{"compound": "amorphous In-Ga-Zn-O (In:Ga:Zn = 2:3:1)", "system": "O atom (bonded to 1 In and 2 Ga; to 2 In and 1 Ga without the defect; 2.40 Å from the defect) at interstitial H (charge -1; as H on metal; nearest metals Zn at 1.7 Å, Ga at 2.0 Å, In at 2.2 Å, In at 2.3 Å and Zn at 2.9 Å)", "method": "r2SCAN", "remark": "such values missed their lab check; a learned potential made the glass; usually not the lowest form at this charge", "C_Q(¹⁷O) [MHz]": -3.92, "quadrupolar asymmetry parameter ηQ": 0.58}
{"compound": "amorphous Ga-Zn-O with Ga:Zn = 1:5", "system": "O atom (bonded to 4 Zn; 2.70 Å from the defect) at interstitial H (charge -1; as H on metal; nearest metals Zn at 1.7 Å, Ga at 1.8 Å, Zn at 2.2 Å, Zn at 3.0 Å and Zn at 3.1 Å)", "method": "HSE06 on r2SCAN geometries", "remark": "such values missed their lab check; a learned potential made the glass; usually not the lowest form at this charge; the sign means little, as η is near 1", "C_Q(¹⁷O) [MHz]": -1.77}